| Formula | Case | Functional | Remark | Result |
|---|---|---|---|---|
| otherwise clean Si0.25Ge0.75 (001) surface with its 2×1 reconstruction | reaction Cl* + H* → HCl(g) (recombinative desorption) at the two atoms of one dimer (Si-Cl and Si-H), 2.51 nm² cell | HSE06-D3(BJ)//r2SCAN+rVV10 | r2SCAN+rVV10 missed its lab check on barriers; a lower path may exist; no saddle was found; one random arrangement of the alloy | forward reaction barrier, Ea,fwd 2.79 eV |
| amorphous In-Ga-Zn-O (In:Ga:Zn = 5:1:3) | Zn atom (neighbours O at 1.93, 2.02 and 2.06 Å; H at 1.64 Å; nearest metal Zn at 2.74 Å; 1.64 Å from the defect) at an O vacancy holding one H (charge +1; as H on metal; the missing O was bonded to 2 In and 2 Zn; nearest metals Zn at 1.7 Å, In at 2.5 Å, In at 2.7 Å, Zn at 2.8 Å and Ga at 3.1 Å) | LAK on r2SCAN geometries | such values missed their lab check; a learned potential made the glass; includes a lasting rearrangement of the glass; the sign means little, as η is near 1 | QCC C_Q for Zn-67 24.4 MHz; asymmetry ηQ of the quadrupole coupling tensor 0.88 |